Simulation summary

Crystal	Symmetry	Case	Theory	Result
AuSbTe	P2_12_12_1	-	strained cells' stresses (r2SCAN+rVV10)	longitudinal modulus, as AMSET was given it 60 GPa
ScPt2Si	Cmcm	-	r2SCAN with the coupling to phonons	Sommerfeld coefficient γ in r2SCAN 3.00 mJ/(mol K²)
BeGeN2	Pna2_1	-	r2SCAN meta-GGA	lattice thermal conductivity along a at 300 K by the Boltzmann equation in r2SCAN 65.23 W/(m K); lattice thermal conductivity along b at 300 K by the Boltzmann equation in r2SCAN 68.83 W/(m K); lattice thermal conductivity along c at 300 K by the Boltzmann equation in r2SCAN 67.67 W/(m K); free path beyond which half of the heat is carried at 300 K by the Boltzmann equation in r2SCAN 293.8 nm; mean lattice thermal conductivity with one isotope of each element at 300 K by the Boltzmann equation in r2SCAN 78.83 W/(m K); share of the heat-carrying phonons' scattering that is by four-phonon collisions at 300 K by the Boltzmann equation in r2SCAN 1.0 %
SrAlSiN3	Cc	-	r2SCAN+rVV10	bulk modulus 174 GPa
CaCo2Sb2O8	Cmc2_1	-	r2SCAN+U	volume 13 Å³/atom
CuBe4CoO6	R3m	-	r2SCAN+U	lattice thermal conductivity along a at 300 K by the Boltzmann equation in r2SCAN+U 157.45 W/(m K); lattice thermal conductivity along b at 300 K by the Boltzmann equation in r2SCAN+U 157.45 W/(m K); lattice thermal conductivity along c at 300 K by the Boltzmann equation in r2SCAN+U 32.33 W/(m K); lattice thermal conductivity in its best direction at 300 K by the Boltzmann equation in r2SCAN+U 157.45 W/(m K); free path beyond which half of the heat is carried at 300 K by the Boltzmann equation in r2SCAN+U 70.8 nm; mean lattice thermal conductivity with one isotope of each element at 300 K by the Boltzmann equation in r2SCAN+U 119.61 W/(m K)
Ca2YS3	P-3m1	-	r2SCAN+rVV10	least plasma energy over polarisations 1.63 eV; ratio of the second-greatest to the greatest of the three principal plasma energies 1; share of sunlight that a flat surface absorbs 58 %; transmittance of daylight through a film 10 nm thick 93 %; plasmonic quality −ε1/ε2 at 1550 nm 2.86; reflectance at 1550 nm 74 %
Pb3BiAuS5	Cm	-	HSE06 hybrid DFT	calculated least direct gap 1.27 eV
WC-type HfS	-	(10-12) face	r2SCAN meta-GGA	surface energy 1.7 J/m2
RhSiSe	P2_1/c	-	r2SCAN+rVV10	electron mass in the lightest direction 0.29 mₑ; electron mass in the heaviest direction 1.15 mₑ; electrons' distance to the next band at their edge 0.43 eV; electrons' least distance to the next band, among the states near their edge 0.00 eV; distance from the electrons' edge to the other spin's 0.00 eV; hole mass in the lightest direction 0.24 mₑ
Ag2ZnSnTe4	I-4	temperature: 900, bands: hse06, carriers: holes, doping: 19	r2SCAN's bands fitted to HSE06's (with spin-orbit coupling)	band gap of the bands used, in HSE06 with spin-orbit coupling 0.69 eV
NiPtO3	R-3	(0001) surface	r2SCAN meta-GGA	surface energy 0.8 J/m2